DFT results

Calculations on perovskite SrTiO3 ((001) film clamped to the lattice of SrIrO3, space group Ima2, pseudocubic axes a ≤ b) with DFT-PBEsol (remark: not checked against measurements; omits the quantum motion that keeps real SrTiO3 non-polar) yield an average polar displacement of Ti along a of 0.086 Å, an avg. Ti polar shift ∥ b of 0.086 Å and an average polar shift of Ti in the c direction of 0.000 Å.
With r²SCAN+rVV10, we obtain for the Ruddlesden-Popper phase Sr₄Ti₃O₁₀ ((001) film at +1% biaxial strain, space group Fmm2, the ideal Ruddlesden-Popper cell's axes a ≤ b) (remark: not checked against measurements; functionals disagree on whether it's polar) an average polar displacement of Ti along a of 0.039 Å, an avg. Ti polar shift ∥ b of 0.039 Å and an average polar shift of Ti in the c direction of 0.000 Å.
With r²SCAN+rVV10, we obtain for a coherent, periodic (111) multilayer of perovskite-phase SrTiO₃ and LaAlO₃ (2 and 2 cation planes in turn, stress-free, space group R3, pseudocubic axes a ≤ b ≤ c) (remark: not checked against measurements; functionals give different space groups; omits the quantum motion that keeps real SrTiO3 non-polar) an average polar displacement of Ti along a of 0.032 Å, an avg. Ti polar shift ∥ b of 0.032 Å and an average polar shift of Ti in the c direction of 0.032 Å.
With r²SCAN+rVV10, we obtain for BaTiO₃ perovskite (fully relaxed, R3m, pseudocubic setting, a ≤ b ≤ c) (remark: not checked against measurements) an average polar displacement of Ti along a of 0.106 Å, an avg. Ti polar shift ∥ b of 0.106 Å and an average polar shift of Ti in the c direction of 0.108 Å.
With r²SCAN+rVV10, we obtain for anatase TiO₂ with beryllium replacing 1 of the titanium atoms and 1 beryllium interstitial in every 8 formula units (lowest-energy configuration found, zero stress, space group P1, axes of the ideal anatase cell with a ≤ b) (remark: not checked against measurements; includes local shifts around the defects) an average polar displacement of Ti along a of 0.016 Å, an avg. Ti polar shift ∥ b of 0.020 Å and an average polar shift of Ti in the c direction of 0.030 Å.
Calculations on rutile-type TiO₂ with 1 Al on the Ti sublattice and 1 F on the O sublattice per 8-formula-unit cell (coherent epitaxial (101) film on IrO₂, most stable of the arrangements tested, P1 structure, in the ideal rutile frame) with DFT-PBEsol (remark: not checked against measurements; for one orientation of the dopants; undoped rutile TiO2 comes out much too soft; includes local shifts around the defects) yield an average polar displacement of Ti along a of 0.013 Å, an avg. Ti polar shift ∥ b of 0.014 Å, an average polar shift of Ti in the c direction of 0.055 Å and an ionic polarization P_ion (nominal charges) of 9.9 μC cm⁻².
Calculations on rutile-type TiO₂ with 2 Al on the Ti sublattice and 2 Cl on the O sublattice per 8-formula-unit cell (lowest-energy configuration found, relaxed to zero stress, space group Cm, parent rutile axes with a ≤ b) with DFT (LDA) (remark: not checked against measurements; undoped rutile TiO2 comes out much too soft; includes local shifts around the defects) yield an average polar displacement of Ti along a of 0.069 Å, an avg. Ti polar shift ∥ b of 0.069 Å and an average polar shift of Ti in the c direction of 0.049 Å.
Calculations on PbTiO₃ perovskite ((001) film, -1% biaxial epitaxial strain, Cm phase, apc ≤ bpc) with DFT-PBEsol (remark: not checked against measurements; functionals give different space groups) yield an average polar displacement of Ti along a of 0.127 Å, an avg. Ti polar shift ∥ b of 0.127 Å and an average polar shift of Ti in the c direction of 0.168 Å.
Calculations on perovskite CaTiO3 with 1 Y for Ti and 1 interstitial H in 8 formula units (lowest arrangement found, stress-free, space group P1, pseudocubic axes a ≤ b ≤ c) with r²SCAN+rVV10 (remark: not checked against measurements; includes local shifts around the defects) yield an average polar displacement of Ti along a of 0.010 Å, an avg. Ti polar shift ∥ b of 0.004 Å and an average polar shift of Ti in the c direction of 0.116 Å.
With DFT-PBEsol, we obtain for anatase-phase TiO₂ with 1 Ga substituted for Ti and 1 H inserted interstitially in a cell of 8 formula units (lowest-energy configuration found, zero stress, space group P1, axes of the ideal anatase cell with a ≤ b) (remark: not checked against measurements; includes local shifts around the defects) an average polar displacement of Ti along a of 0.020 Å, an avg. Ti polar shift ∥ b of 0.011 Å, an average polar shift of Ti in the c direction of 0.030 Å and an ionic polarization P_ion (nominal charges) of 4.5 μC cm⁻².
Calculations on Ba-substituted perovskite SrTiO₃ (7 Ba on Sr sites per 8 formula units) (one quasirandom cell at its zero-stress lattice parameters, R3m space group, pseudocubic axes ordered a ≤ b ≤ c) with r²SCAN+rVV10 (remark: not checked against measurements; omits the quantum motion that keeps real SrTiO3 non-polar; includes local shifts around the defects) yield an average polar displacement of Ti along a of 0.100 Å, an avg. Ti polar shift ∥ b of 0.100 Å and an average polar shift of Ti in the c direction of 0.100 Å.
Calculations on rutile TiO2 with 4 Ga for Ti and 2 O vacancies in 8 formula units (lowest arrangement found, stress-free, space group P1, the ideal rutile cell's axes a ≤ b) with r²SCAN+rVV10 (remark: not checked against measurements; the rutile cell is probably only metastable; undoped rutile TiO2 comes out much too soft; includes local shifts around the defects) yield an average polar displacement of Ti along a of 0.056 Å, an avg. Ti polar shift ∥ b of 0.067 Å, an average polar shift of Ti in the c direction of 0.077 Å and an ionic polarization P_ion (nominal charges) of 8.9 μC cm⁻².
Calculations on Ba-substituted perovskite SrTiO₃ (3 Ba on Sr sites per 4 formula units) (lowest arrangement found, (001) film at +1% biaxial strain, space group Pmm2, pseudocubic axes a ≤ b) with DFT-PBEsol (remark: not checked against measurements; for one orientation of the dopants; omits the quantum motion that keeps real SrTiO3 non-polar; includes local shifts around the defects) yield an average polar displacement of Ti along a of 0.124 Å, an avg. Ti polar shift ∥ b of 0.124 Å and an average polar shift of Ti in the c direction of 0.000 Å.
With DFT-PBEsol, we obtain for a (110) superlattice of rutile TiO2 and HfO2 (1 and 3 cation planes in turn, stress-free, space group Pm, the ideal rutile cell's axes a ≤ b) (remark: not checked against measurements; undoped rutile TiO2 comes out much too soft) an average polar displacement of Ti along a of 0.128 Å, an avg. Ti polar shift ∥ b of 0.128 Å and an average polar shift of Ti in the c direction of 0.036 Å.
Calculations on a (100) superlattice of rutile TiO2 and ZrO2 (1 and 3 cation planes in turn, stress-free, space group P2, the ideal rutile cell's axes) with r²SCAN+rVV10 (remark: not checked against measurements; undoped rutile TiO2 comes out much too soft) yield an average polar displacement of Ti along a of 0.000 Å, an avg. Ti polar shift ∥ b of 0.000 Å and an average polar shift of Ti in the c direction of 0.283 Å.
With DFT (LDA), we obtain for rutile-type TiO₂ with 1 Al on the Ti sublattice and 1 F on the O sublattice per 8-formula-unit cell (lowest-energy site configuration examined, film of (110) orientation biaxially strained to +2%, P1 space group, axes as in ideal rutile with b ≥ a) (remark: not checked against measurements; undoped rutile TiO2 comes out much too soft; includes local shifts around the defects) an average polar displacement of Ti along a of 0.000 Å, an avg. Ti polar shift ∥ b of 0.007 Å and an average polar shift of Ti in the c direction of 0.006 Å.